orthorhombic CuLaSrTe2S (No. 63)
functional: r²SCAN+rVV10
r.m.s. amplitude of vibration of sulfur parallel to the a axis at 298 K: 0.106 Å
√⟨u_b²⟩ of S at 298 K: 0.099 Å
rms displacement of S along c at 298 K: 0.086 Å